Formula & Symmetry & System & Functional & Remark & Result \\
\hline
amorphous Ga-Zn oxide (Ga:Zn = 1:5) & - & O atom (bonded to 4 Zn; 2.85 Å from the defect) at an O vacancy holding one H (charge +1; as H on metal; the missing O was bonded to 1 Ga and 3 Zn; nearest metals Zn at 1.9 Å, Ga at 2.0 Å, Zn at 2.0 Å, Zn at 2.4 Å and Zn at 3.1 Å) & LAK on r2SCAN geometries & such values missed their lab check; a learned potential made the glass; the sign means little, as η is near 1 & ¹⁷O C_Q -3.07 MHz \\
wurtzite aluminium nitride & No. 186 & boron replacing aluminum (B$_{\mathrm{Al}}$) & DD-RSH-CAM & - & highest stable charge state 1 e \\
diarsenic triselenide & No. 12 & iodine replacing selenium (I$_{\mathrm{Se}}$), 4i Wyckoff site, 3 As neighbours, mean distance 2.58 Å & DD-RSH-CAM & this method missed its lab check & highest stable charge state 1 e; minimum stable charge state -1 e \\
aqueous conversion of [Zn(H2PO4)3(H2O)3]⁻ (octahedral, singlet, ligand bound by 2 phosphoryl O and 1 phosphoryl OH, protonated at coordinated phosphoryl O and phosphoryl O ×5) to [Zn(H2PO4)3(H2O)2]⁻ (trigonal bipyramidal, singlet, ligand bound by 3 phosphoryl O, protonated at phosphoryl O ×6) & - & balanced by liquid water; ligand, in any protonation state: phosphate & ωB97M-V/SMD//B3LYP-D4 with no outer waters & not checked against measurements & ΔG° at 25 °C 3.8 kJ/mol \\